{"compound": "amorphous Ta₂O₅ with 4.7×10¹⁴ OH/cm²", "system": "reaction SiMe2(NMe2)2 → SiMe2(NMe2)* + NMe2* (SiMe2(NMe2)2 = bis(dimethylamino)dimethylsilane), lateral cell area: 1.27 nm²", "method": "rev-vdW-DF2//r2SCAN+rVV10", "remark": "not checked against measurements; one patch of a glass that a learned potential made; the slab has a lower form", "reaction energy (from the separated reactants to the adsorbed products) [eV]": -1.33}
{"compound": "reaction Ru(C6H6)(chd)* + O* → Ru(cyclo[CH2CHCHCHCHCH])(C6H6)* + OH* on Ru(10-15)", "system": "chd: 1,3-cyclohexadiene", "method": "RPBE//rev-vdW-DF2", "remark": "this method puts whole depositions too far uphill", "reaction energy (each species adsorbed separately) [eV]": -1.72}
{"compound": "adsorbate-free Mo(110)", "system": "reaction WF6 → WF5* + F* (dissociative adsorption), 1.12 nm² slab cell", "method": "r2SCAN+rVV10", "remark": "not checked against measurements; other bonds change too", "reaction energy (from the separated reactants to the product) [eV]": -4.04}
{"compound": "amorphous Si3N4 with 4.3 NH2 and 4.3 NH per nm²", "system": "reaction N-H* + MoCp2H2 → N-MoH(C5H5)2* + H2 (MoCp2H2 = bis(cyclopentadienyl)dihydridomolybdenum), 1.16 nm² cell", "method": "ωB97M-V//r2SCAN+rVV10", "remark": "not checked against measurements; its edge-sharing tetrahedra may be unusually reactive; one patch of a glass that a learned potential made; the slab has a lower form", "reaction energy (from the separated reactants to the adsorbed products) [eV]": -0.05, "reaction energy (from the separated reactants to the separated products) [eV]": 0.09, "reaction energy (from the separated reactants to the separated products, with the surface annealed) [eV]": -0.08, "desorption energy of the gaseous product [eV]": 0.14}
{"compound": "amorphous Al₂O₃ surface model with OH at 7.2 nm⁻² and a bound Mo(C₆H₆) species produced from Mo(C₆H₆)₂ with loss of C₆H₆", "system": "reaction Mo(C6H6)* + H2 → Mo(H2)* + C6H6 (with the co-reactant's H-H bond parted), lateral cell area: 1.11 nm²", "method": "rev-vdW-DF2//r2SCAN+rVV10", "remark": "not checked against measurements; its electronic state is in doubt; one patch of a glass that a learned potential made; the adsorbed product is no minimum; the precursor's own reaction is doubtful; the slab has a lower form", "reaction energy (from the separated reactants to the adsorbed products) [eV]": 1.00, "desorption energy of the gaseous product [eV]": 0.63}
{"compound": "the reaction SiBr3N(CH3)2* → N(CH3)2* + SiBr3* on Si-terminated C49-TiSi2(021) (axes a < c < b)", "method": "rev-vdW-DF2", "remark": "not checked against measurements", "reaction energy (each species adsorbed separately) [eV]": -0.88}
{"compound": "reaction Co(tmeda)Cl2* → Co(CH3N(CH2)CH2CH2N(CH3)CH3)Cl2* + H* on Co/Si-terminated CoSi(100)", "system": "tmeda: tetramethylethylenediamine", "method": "optB88-vdW//rev-vdW-DF2", "remark": "this method puts whole depositions too far uphill", "reaction energy (each species adsorbed separately) [eV]": 0.53}
{"compound": "loss of the N(CH₃)₂ ligand from W(N(CH₃)₂)* to the W(110) surface, leaving W*", "method": "RPBE//rev-vdW-DF2", "remark": "this method puts whole depositions too far uphill", "reaction energy (each species adsorbed separately) [eV]": -0.06}